DFT results

Bi2O2Te (No. 139) | TM | calculated E_gap: 0.00 eV
InGe2 (No. 12) | GGA-PBEsol | bulk modulus K: 57 GPa
BeZn2CdSe4 (P-42m) | HSE06 hybrid DFT | calculated E_gap: 2.48 eV
Al4P3As (No. 166) | HSE06 hybrid DFT (remark: without LO-TO splitting) | highest optical phonon frequency at Γ: 388 1/cm